Task: estimate the DFT (r2SCAN) result for CeAgNSe (P4/nmm).
Answer: mean Bader charge (Ag) 0.26 e, mean Bader charge (Ce) 2.02 e, mean Bader charge (N) -1.41 e and mean Bader charge (Se) -0.87 e

Task: estimate the DFT (r2SCAN) result for monoclinic Ca6AgIn5 (#10).
Answer: formation energy -0.53 eV per atom

Q: What does DFT (r2SCAN) give for orthorhombic Zr2CoB6 (#55)?
A: The log moment slope with log volume is 3.53 and the hydrostatic bulk modulus is 232 GPa.

Q: What does DFT (r2SCAN) give for hexagonal TaAu3 (#187)?
A: The field gradient Vzz (Ta) is 13.0 ×10²¹ V/m², the field gradient's asymmetry (Ta) is 0.00, the quadrupole coupling size (Ta) is 997 MHz and the highest NQR line (Ta) is 214 MHz.